- BiSe₂ (C2/m, #12): r2SCAN+rVV10 rate of change of the band gap with pressure -67.8 meV/GPa, calculated bandgap volume deformation potential α_V 1.67 eV, calculated volume deformation potential of the minimum direct band gap 1.47 eV, incompressibility K 24.6 GPa
- Cs₂RuCl₆ (Fm3̄m, #225): r2SCAN+rVV10 rate of change of the band gap with pressure -47.7 meV/GPa, calculated bandgap volume deformation potential α_V 0.77 eV, calculated volume deformation potential of the minimum direct band gap 0.76 eV, fractional change in magnetic moment per fractional change in volume 0.07, incompressibility K 16.1 GPa
- AgNbO₃ (Cmcm, #63): r²SCAN rate of change of the band gap with pressure -21.7 meV/GPa, calculated bandgap volume deformation potential α_V 3.85 eV, calculated volume deformation potential of the minimum direct band gap 3.85 eV, incompressibility K 178 GPa
- AgBi₃Te₅ (C2/m, #12): r2SCAN+rVV10 rate of change of the band gap with pressure -3.5 meV/GPa, calculated bandgap volume deformation potential α_V 0.13 eV, calculated volume deformation potential of the minimum direct band gap 0.19 eV, incompressibility K 36.5 GPa
- Sr2LaGaO5 (Fmmm): r²SCAN rate of change of the band gap with pressure -15.7 meV/GPa, calculated bandgap volume deformation potential α_V 1.67 eV, incompressibility K 106 GPa
- cubic BaHfS₃: r2SCAN+rVV10 rate of change of the band gap with pressure -20.9 meV/GPa, calculated bandgap volume deformation potential α_V 1.75 eV, calculated volume deformation potential of the minimum direct band gap 2.52 eV, incompressibility K 83.8 GPa
- Li2BeF4 (R-3): r²SCAN rate of change of the band gap with pressure 70.7 meV/GPa, calculated bandgap volume deformation potential α_V -3.82 eV, calculated volume deformation potential of the minimum direct band gap -3.78 eV, incompressibility K 54.0 GPa
- YMoN₃ (P2₁/m, #11): r²SCAN rate of change of the band gap with pressure -40.6 meV/GPa, calculated bandgap volume deformation potential α_V 3.80 eV, calculated volume deformation potential of the minimum direct band gap 5.03 eV, incompressibility K 93.6 GPa